With B3LYP-D4/C-PCM with no outer waters, we obtain for Ir(OH)6²⁻ (aq) (octahedral, doublet) a O-H bond length of the most positive H of 0.970 Å, a zero-point energy of 208.0 kJ/mol, a harmonic wavenumber of the symmetric stretch of the bonds to Ir of 589 cm-1 and a coordination number of Ir of 6.

With B3LYP-D4/C-PCM with no outer waters, we obtain for aqueous-phase [Ni(H2PO2)(H2O)5]+ (octahedral, triplet, ligand bound by 1 O; ligand, in any protonation state: hypophosphite) a O-H bond length of the most positive H of 0.971 Å, a zero-point energy of 399.1 kJ/mol and a coordination number of Ni of 6.

With B3LYP-D4/C-PCM with no outer waters, we obtain for aqueous-phase [MoF(OH)(H2O)4]+ (octahedral, quartet) a O-H bond length of the most positive H of 0.973 Å, a zero-point energy of 296.0 kJ/mol and a coordination number of Mo of 6.

Calculations on aqueous-phase [Zn(C3H4N2)(OH)(H2O)3]+ (trigonal bipyramidal, singlet, ligand bound by 1 ring N, protonated at ring N; ligand, in any protonation state: imidazole) with B3LYP-D4/C-PCM with no outer waters yield a O-H bond length of the most positive H of 0.971 Å, a zero-point energy of 415.2 kJ/mol and a coordination number of Zn of 5.

Calculations on the water-solvated [Cu(H2NSO3)(H2O)3] complex (roughly tetrahedral, singlet, ligand bound by 1 amide N; ligand, in any protonation state: sulfamate) with B3LYP-D4/C-PCM with no outer waters yield a O-H bond length of the most positive H of 0.971 Å, a zero-point energy of 300.6 kJ/mol and a coordination number of Cu of 4.

Calculations on the water-solvated [Au(OH)(H2O)] complex (linear, singlet) with B3LYP-D4/C-PCM with no outer waters yield a O-H bond length of the most positive H of 0.974 Å, a zero-point energy of 98.1 kJ/mol and a coordination number of Au of 2.

Calculations on aqueous C4H8NO4⁺ (singlet, protonated at amine N and carboxyl O ×2; ligand, in any protonation state: iminodiacetate) with B3LYP-D4/C-PCM with no outer waters yield a O-H bond length of the most positive H of 0.978 Å and a zero-point energy of 360.2 kJ/mol.

Calculations on aqueous [In(C3H4N2)(H2O)5]³⁺ (octahedral, singlet, ligand bound by 1 ring N, protonated at ring N; ligand, in any protonation state: pyrazole) with B3LYP-D4/C-PCM with no outer waters (remark: a structure keeps a stray imaginary mode) yield a O-H bond length of the most positive H of 0.974 Å, a zero-point energy of 517.9 kJ/mol and a coordination number of In of 6.

With B3LYP-D4/C-PCM with no outer waters, we obtain for aqueous [Al(C3H2O4)2(H2O)2]⁻ (octahedral, singlet, ligand bound by 4 carboxyl O; ligand, in any protonation state: malonate) a O-H bond length of the most positive H of 0.972 Å, a zero-point energy of 423.5 kJ/mol and a coordination number of Al of 6.

Calculations on aqueous [Co(C2H7NO)(H2O)4]²⁺ (octahedral, quartet, ligand bound by 1 alcohol OH and 1 amine N, protonated at coordinated alcohol O; ligand, in any protonation state: ethanolamine) with B3LYP-D4/C-PCM with no outer waters yield a O-H bond length of the most positive H of 0.971 Å, a zero-point energy of 523.2 kJ/mol and a coordination number of Co of 6.

Calculations on aqueous [Sn(C3H4N2)(OH)(H2O)]⁺ (distorted trigonal pyramidal, singlet, ligand bound by 1 ring N, protonated at ring N; ligand, in any protonation state: imidazole) with B3LYP-D4/C-PCM with no outer waters yield a O-H bond length of the most positive H of 0.973 Å, a zero-point energy of 288.8 kJ/mol and a coordination number of Sn of 3.

With B3LYP-D4/C-PCM with no outer waters, we obtain for aqueous [In(C5H5N)(H2O)5]³⁺ (octahedral, singlet, ligand bound by 1 ring N; ligand, in any protonation state: pyridine) a O-H bond length of the most positive H of 0.974 Å, a zero-point energy of 564.6 kJ/mol and a coordination number of In of 6.

Calculations on MoCl2(OH)4²⁻ (aq) (octahedral, triplet) with B3LYP-D4/C-PCM with no outer waters yield a O-H bond length of the most positive H of 0.970 Å, a zero-point energy of 139.1 kJ/mol and a coordination number of Mo of 6.

Calculations on aqueous [Co(NH3)5(H2O)]³⁺ (octahedral, singlet) with B3LYP-D4/C-PCM with no outer waters yield a O-H bond length of the most positive H of 0.973 Å, a zero-point energy of 595.0 kJ/mol and a coordination number of Co of 6.

With B3LYP-D4/C-PCM with no outer waters, we obtain for [Fe(C6H5O7)(OH)(H2O)2]⁻ in aqueous solution (octahedral, sextet, ligand bound by 1 alcohol O and 2 carboxyl O, protonated at carboxyl O; ligand, in any protonation state: citrate) a O-H bond length of the most positive H of 0.971 Å, a zero-point energy of 468.4 kJ/mol and a coordination number of Fe of 6.

With B3LYP-D4/C-PCM with no outer waters, we obtain for [Ga(CH4N2S)(H2O)5]³⁺ dissolved in water (octahedral, singlet, ligand bound by 1 S; ligand, in any protonation state: thiourea) a O-H bond length of the most positive H of 0.975 Å, a zero-point energy of 499.9 kJ/mol and a coordination number of Ga of 6.

Calculations on aqueous-phase [RuO2(OH)(H2O)2]+ (trigonal bipyramidal, singlet) with B3LYP-D4/C-PCM with no outer waters (remark: a closed shell was kept, though an open one is lower) yield a O-H bond length of the most positive H of 0.977 Å, a zero-point energy of 190.9 kJ/mol and a coordination number of Ru of 5.

Calculations on aqueous-phase [In(H3SiO4)2(H2O)4]+ (octahedral, singlet, ligand bound by 2 O, protonated at O ×6; ligand, in any protonation state: silicate) with B3LYP-D4/C-PCM with no outer waters yield a O-H bond length of the most positive H of 0.973 Å, a zero-point energy of 512.2 kJ/mol and a coordination number of In of 6.

With B3LYP-D4/C-PCM with no outer waters, we obtain for the dication [RhCl(H2O)5]²⁺ in water (octahedral, singlet) a O-H bond length of the most positive H of 0.976 Å, a zero-point energy of 343.6 kJ/mol and a coordination number of Rh of 6.

Calculations on the dication [Mn(C6H5N3)(H2O)5]²⁺ in water (octahedral, sextet, ligand bound by 1 ring N, protonated at ring N; ligand, in any protonation state: benzotriazole) with B3LYP-D4/C-PCM with no outer waters yield a O-H bond length of the most positive H of 0.971 Å, a zero-point energy of 599.5 kJ/mol and a coordination number of Mn of 6.

Calculations on the water-solvated [Cu(CH2N5)2(H2O)3] complex (square pyramidal, doublet, ligand bound by 2 ring N; ligand, in any protonation state: 5-aminotetrazolate) with B3LYP-D4/C-PCM with no outer waters yield a O-H bond length of the most positive H of 0.971 Å, a zero-point energy of 479.5 kJ/mol and a coordination number of Cu of 5.

Calculations on aqueous-phase [Ga(H2PO4)2(H2O)4]+ (octahedral, singlet, ligand bound by 2 phosphoryl O, protonated at phosphoryl O ×4; ligand, in any protonation state: phosphate) with B3LYP-D4/C-PCM with no outer waters yield a O-H bond length of the most positive H of 0.974 Å, a zero-point energy of 474.0 kJ/mol and a coordination number of Ga of 6.

With B3LYP-D4/C-PCM with no outer waters, we obtain for the water-solvated [TaBr(OH)4(H2O)] complex (distorted octahedral, singlet) a O-H bond length of the most positive H of 0.973 Å, a zero-point energy of 198.2 kJ/mol and a coordination number of Ta of 6.

With B3LYP-D4/C-PCM with no outer waters, we obtain for aqueous [Co(H3SiO4)(OH)(H2O)4] (octahedral, quartet, ligand bound by 1 O, protonated at O ×3; ligand, in any protonation state: silicate) a O-H bond length of the most positive H of 0.971 Å, a zero-point energy of 412.9 kJ/mol and a coordination number of Co of 6.

Calculations on C2HF3O2 in aqueous solution (singlet, protonated at carboxyl O; ligand, in any protonation state: trifluoroacetate) with B3LYP-D4/C-PCM with no outer waters yield a O-H bond length of the most positive H of 0.979 Å and a zero-point energy of 100.5 kJ/mol.

With B3LYP-D4/C-PCM with no outer waters, we obtain for aqueous [BaF(OH)(H2O)7] (distorted tricapped trigonal prismatic, singlet) a O-H bond length of the most positive H of 0.970 Å, a zero-point energy of 461.9 kJ/mol and a coordination number of Ba of 9.

With B3LYP-D4/C-PCM with no outer waters, we obtain for aqueous-phase [Zn(NH2OH)(OH)(H2O)4]+ (octahedral, singlet, ligand bound by 1 amine N, protonated at O on N; ligand, in any protonation state: hydroxylamine) a O-H bond length of the most positive H of 0.971 Å, a zero-point energy of 399.1 kJ/mol and a coordination number of Zn of 6.

Calculations on [Zn(C2O4)(OH)(H2O)2]⁻ in aqueous solution (distorted trigonal bipyramidal, singlet, ligand bound by 2 carboxyl O; ligand, in any protonation state: oxalate) with B3LYP-D4/C-PCM with no outer waters yield a O-H bond length of the most positive H of 0.971 Å, a zero-point energy of 226.7 kJ/mol and a coordination number of Zn of 5.

Calculations on the dication [MnCl(H2O)5]²⁺ in water (octahedral, quintet) with B3LYP-D4/C-PCM with no outer waters yield a O-H bond length of the most positive H of 0.975 Å, a zero-point energy of 328.5 kJ/mol and a coordination number of Mn of 6.

With B3LYP-D4/C-PCM with no outer waters, we obtain for FeF3(OH)²⁻ (aq) (distorted tetrahedral, quintet) a O-H bond length of the most positive H of 0.967 Å, a zero-point energy of 40.7 kJ/mol and a coordination number of Fe of 4.

With B3LYP-D4/C-PCM with no outer waters, we obtain for the water-solvated [Co(C3H2O4)(H2O)4] complex (octahedral, quartet, ligand bound by 2 carboxyl O; ligand, in any protonation state: malonate) a O-H bond length of the most positive H of 0.971 Å, a zero-point energy of 399.6 kJ/mol and a coordination number of Co of 6.

Calculations on aqueous [Cu(SO4)(OH)(H2O)3]⁻ (square pyramidal, doublet, ligand bound by 1 sulfuryl O; ligand, in any protonation state: sulfate) with B3LYP-D4/C-PCM with no outer waters yield a O-H bond length of the most positive H of 0.972 Å, a zero-point energy of 273.9 kJ/mol and a coordination number of Cu of 5.